GaIrY (Pnma) by r²SCAN -> rigidity modulus 34 GPa, tensile modulus 95 GPa